At the r2SCAN level, NaRhGa (P4/nmm) shows an elastic stiffness c33 of 43.98 GPa, an elastic stiffness c44 of 4.92 GPa and a Voigt-Reuss-Hill Poisson ratio ν_VRH of 0.297.
According to r²SCAN+D3(BJ)-ATM, Cs2KMoBrF5 (I4mm) (-1.5% biaxial strain in the (001) plane) has a V/N of 22.9 Å³/atom.
According to LDA, orthorhombic BaCdAu₂Zn (F222, no. 22) has a DOS within ~0.2 eV of EF of 0.425 states/eV per atom.
According to HSE06, orthorhombic PdSi₂P₃ (Imm2, no. 44) has a computed band gap Eg of 0.00 eV.
At the PBEsol level, monoclinic AgCuAl₂S₂Te₂ (C2, no. 5) shows an electron effective mass m* of 0.17 m0.
According to r²SCAN+D3(BJ), bismuthinite (bismuth sulphide) (-2.4% uniaxial deformation along [001], cell otherwise fixed) has a lowest optical phonon frequency at Γ (imaginary shown as negative) of 20.40 cm⁻¹.
At the PET-OMat-S (machine-learned potential) level, monoclinic Cd₃HgZn₂Te₅Se (Cm, no. 8) shows a V/N of 33.0 Å³/atom.
According to PBEsol, orthorhombic LaYMn₂Co₂P₄ (C222, no. 21) has a lattice parameter a of 5.391 Å, a unit-cell parameter b of 9.908 Å, a lattice parameter c of 5.397 Å, a crystal density of 6.676 g/cm³ and an average distance from each atom to its closest neighbor of 2.365 Å.
According to PBEsol+D3, orthorhombic Al₂NP (Pmn2₁, no. 31) (12 GPa) has a V/N of 13.1 Å³/atom.
According to GAM, Ca2LaTaSe6 (R-3) has a V/N of 30.0 Å³/atom.
At the r2SCAN level, cubic Ba₂ZrNbO₆ (Fm3̄m, no. 225) (remark: doubtful: two programs disagree under PBEsol) shows a lowest optical phonon frequency at Γ (imaginary shown as negative) of 110.2 cm⁻¹.
According to PBEsol, rhombohedral Zr₂GaN (R3m, no. 160) has a formation energy per atom of -1.26 eV per atom.